DFT results

wurtzite CdTe, (10-10) surface plane, 12.1 Å slab | PBEsol+D3(BJ) | CBM depth below vacuum: 4.22 eV [experimental value: CdTe (F-43m): electron affinity 4.28 eV (p-type)]
indium bromide (InBr3) [#12], isolated sheet, 2-layer stack | HSE06@PBE | calculated lowest direct band-gap energy E_dir: 3.971 eV
SnCuO2 [P4mm], sheet, 4 layers | PBE+D3(BJ) | cleaving energy: 0.40 J/m²
MgZnO2 [P3m1], Ni substituting for Zn, 1 in 9 | RPBE (remark: doubtful: it includes the strain energy of another functional's geometry) | ΔE_sub: 2.44 eV
magnesium zinc nitride (Mg3ZnN) [#166], neutral N_Zn center, 40 atoms/cell | LDA (remark: doubtful) | mean density of states in a window of roughly ±0.4 eV centred on EF: 0.301 states/eV per atom
tungsten molybdenum silicide (WMoSi4) [#74], Mn_W center, 25% Mn doping | PBEsol | mean density of states in a window of roughly ±0.4 eV centred on EF: 0.180 states/eV per atom
Zr3HfSi4S4 [#107] | PW91 | calculated bandgap energy: 0.00 eV
aluminum oxide (Al2O3) [#148], (11-20) surface plane, 9.6 Å slab | PBE | CBM depth below vacuum: 3.56 eV [experimental value: Al2O3 (phase not stated): electron affinity 1.92 eV]
rubidium sodium lithium oxide (RbNaLi2O2) [#31], (1 0 0) surface plane, 6.9 Å slab | PBEsol | CBM depth below vacuum: 1.47 eV
magnesium zinc oxide (Mg3Zn2O5) [#71], (0 0 1) surface plane, 22.5 Å slab | r2SCAN | ionization potential: 4.43 eV
magnesium tin sulfide (Mg2SnS3) [#71], (0 1 0) surface plane, 5.5 Å slab | SevenNet-l3i5 (machine-learned potential) | surface energy γ: 0.09 J/m²
indium gallium phosphide (InGa5P6) [#156], neutral P_Ga center (site 4 of 5), 36 atoms/cell | HSE06@PBE | calculated widest band gap in the vicinity of the Fermi level: 0.439 eV | calculated energy gap between occupied and unoccupied states: 0.439 eV